Computed values

amorphous HfO₂ with 6.7 F atoms/nm², F atom (bonded to 2 Hf of the surface) of reacted F2 (split into 2 × F (on Hf)), coverage 0.84 per nm² | r2SCAN ΔSCF on r2SCAN+rVV10 geometries (remark: not checked against measurements; one small patch, and a learned potential made the glass; the surface is metastable, as it has a lower form; other products may be lower) | ΔBE(F 1s) vs. F bonded to F in F₂(g) -6.63 eV | initial-state (IS) contribution to the F 1s core-electron binding energy (CEBE) shift from F bound to another F atom in gaseous F₂ -3.59 eV | final-state effect on the fluorine 1s core-level shift from fluorine bonded to another F atom in an isolated F₂ molecule -3.04 eV
adsorbate-free β-Si₃N₄(0001), F atom (in F3W; bonded to W; one of 2 alike) of the adsorbed product of the step WF5* → WF4* + F* (earlier: WF6 dissociates at its bond to F), coverage 0.67 per nm² | r2SCAN ΔSCF on r2SCAN+rVV10 geometries (remark: not checked against measurements; the surface is metastable, as it has a lower form; the product may have lower forms; less sure, as electrons probably drifted into a level that the hole pulls down) | F 1s binding energy minus that of F bonded to W in gaseous WF₆ -3.64 eV | core-hole screening part of the F 1s CLS relative to F bonded to W in an isolated WF₆ molecule -1.80 eV
pristine (0001) facet of hexagonal-phase La₂O₃, F atom (bonded to 3 La of the surface) of reacted SF6 (split into F4S (on La) and 2 × F (on La)), coverage 0.83 per nm² | r2SCAN ΔSCF on r2SCAN+rVV10 geometries (remark: not checked against measurements; other products may be lower; a little less sure, as it converged slowly) | F 1s binding energy minus that of F bonded to S in gaseous SF₆ -6.72 eV | core-hole screening part of the F 1s CLS relative to F bonded to S in an isolated SF₆ molecule -2.41 eV
bare monoclinic-phase ZrO₂ (1̄11) substrate, F atom (in C4F4; bonded to C, and to Zr of the surface) of reacted hexafluorobutadiene (split into C4F4 (on O and Zr) and 2 × F (on Zr)), coverage 0.75 per nm² | PBEsol ΔSCF on r2SCAN+rVV10 geometries (remark: not checked against measurements; other products may be lower) | F 1s chemical shift referenced to F bonded to C in gas-phase C₄F₆ (F–C 1.31 Å) -3.20 eV
Si0.5Ge0.5(100), with OH on each dimer's Si and H on its Ge, on alternate sides of the row, F atom (in C5H2F6O2; bonded to C; one of 6 alike) of reacted hexafluoroacetylacetone (enol) (inserted into a surface Ge-Si bond), coverage 0.82 per nm² | PBEsol ΔSCF on r2SCAN+rVV10 geometries (remark: not checked against measurements; one random arrangement of the alloy; other products may be lower) | F 1s chemical shift relative to F bonded to C in gas-phase Hhfac, mean over 6 alike atoms -2.08 eV
amorphous InGaZnO4 with 6.9 OH per nm², F atom (in a molecule with no bond to the surface; bonded to Cl; accepting an H bond from O; one of 2 alike) of intact adsorbed ClF3, coverage 0.86 per nm² | r2SCAN ΔSCF on r2SCAN+rVV10 geometries (remark: not checked against measurements; one small patch, and a learned potential made the glass; the surface is metastable, as it has a lower form; at best metastable, as a reacted form is lower; less sure, as electrons probably drifted into a level that the hole pulls down; a charge-transfer final state, so the main line may lie higher) | F 1s core-level shift vs. the mean of the 2 F atoms bonded to Cl in gas-phase ClF₃ -3.05 eV | screening-induced part of the F 1s core-level shift relative to the average of 2 F atoms bonded to Cl in free ClF₃ molecules -2.18 eV
bare C54-phase TiSi₂(001), F atom (bonded to Ti, and to Ti of the surface; one of 2 alike) of intact adsorbed TiF4, coverage 0.64 per nm² | r2SCAN ΔSCF on r2SCAN+rVV10 geometries (remark: not checked against measurements; the thin slab distorts; the surface is metastable, as it has a lower form) | F 1s BE shift (after adding the work function of the surface without adsorbates, reference: F attached to Ti in TiF₄ vapor) -4.26 eV | F 1s BE shift, initial-state part (adsorbate-free surface WF added, reference: F bonded to Ti in gas-phase TiF₄) -1.33 eV | F 1s BE shift due to final-state effects, referenced to F bound to Ti in TiF₄ vapor (WF of the adsorbate-free surface added to the BE) -2.93 eV
adsorbate-free β-Ga₂O₃(010), F atom (in F4Mo; bonded to Mo; F-Mo 1.83 Å) of reacted MoF6 (split into F4Mo (on Ga and O) and 2 × F (on Ga)), coverage 0.73 per nm² | r2SCAN ΔSCF on r2SCAN+rVV10 geometries (remark: not checked against measurements; the surface is metastable, as it has a lower form; other products may be lower; less sure, as electrons probably drifted into a level that the hole pulls down) | F 1s binding energy minus that of F bonded to Mo in gaseous MoF₆ -2.26 eV | core-hole screening part of the F 1s CLS relative to F bonded to Mo in an isolated MoF₆ molecule -1.80 eV